Compound & Space group & Theory & r²SCAN orientation-averaged coefficient of linear thermal expansion at 300 K [×10⁻⁶ K⁻¹] & Mean α$_{L}$ (r²SCAN, 300–1000 K) [×10⁻⁶ K⁻¹] & Average Grüneisen parameter at 300 K (r2SCAN) & Thermal pressure coefficient αK_T at 300 K calculated with r²SCAN [MPa/K] & experiment \\
\hline
trigonal ScAl$_{3}$Se$_{6}$ & P$\bar{3}$1c, #163 & r²SCAN, quasi-harmonic to first order & 11.9 & 12.5 & 0.41 & 0.46 & - \\
tetragonal ZrCu & P4/nmm, #129 & r²SCAN, quasi-harmonic to first order & 9.9 & 10.4 & 1.54 & 3.57 & ZrCu (amorphous): linear thermal expansion coefficient 8.2 10⁻⁶/K (298 K, thermoelastic internal friction peak) \\
rhombohedral LuIr$_{3}$Si$_{7}$ & R$\bar{3}$c, #167 & r²SCAN, quasi-harmonic to first order & 6.5 & 7.1 & 1.54 & 3.68 & - \\
cubic Ti$_{3}$Co$_{2}$Cd & Fd$\bar{3}$m, #227 & r²SCAN, quasi-harmonic to first order & 10.0 & 10.7 & 1.57 & 4.05 & - \\